DFT results

We ran rev-vdW-DF2 on CH3CCH2 on Mo(110) (remark: some starts fell apart, so it may be short-lived) and found that its nearest surface Mo distance from adsorbate C is 2.21 Å, its nearest surface Mo distance from adsorbate H is 2.03 Å, its maximum C–H bond distance in the adsorbate is 1.16 Å and its d_max(C-C) within the adsorbate is 1.51 Å.